bare (0001) β-Si3N4, surface N atom (bonded to 2 Si, and to C of the adsorbate; 0.4 Å below the adsorbate-free surface's top heavy atom) beside intact adsorbed CO2, surface concentration Γ = 0.67 nm⁻² | r2SCAN ΔSCF on r2SCAN+rVV10 geometries (remark: its lab check passed, but had no case like this; the surface is metastable, as it has a lower form) | N 1s core-level binding energy (CLBE, from the surface's pre-adsorption vacuum level, aligned to one measured peak) 404.66 eV | XPS chemical shift of N 1s from the substrate component 2.03 eV | initial-state N 1s chemical shift referenced to the substrate signal 1.51 eV | final-state relaxation term in BE(N 1s) − BE(substrate N 1s) 0.52 eV